Calculated properties

interstitial Ni inside the layer in free-standing monolayer 1T-PtSe2 by r2SCAN+rVV10 (remark: not checked against measurements) → binding energy of the free neutral atom to the sheet (positive if bound) 2.84 eV
tungsten adatom on a free-standing trigonal-prismatic (2H) WSe2 monolayer by HSE06 hybrid DFT (remark: the same atoms are lower as another defect; not checked against measurements) → binding energy of the free neutral atom to the sheet (positive if bound) 1.12 eV
nickel adatom on a free-standing trigonal-prismatic (2H) MoS2 monolayer by HSE06 hybrid DFT (remark: not checked against measurements) → binding energy of the free neutral atom to the sheet (positive if bound) 1.88 eV
Co interstitial within a freestanding 2H-MoTe2 monolayer by rev-vdW-DF2 (remark: not checked against measurements) → binding energy of the free neutral atom to the sheet (positive if bound) 3.89 eV
selenium adatom on a free-standing trigonal-prismatic (2H) WS2 monolayer by rev-vdW-DF2 (remark: not checked against measurements) → binding energy of the free neutral atom to the sheet (positive if bound) 1.48 eV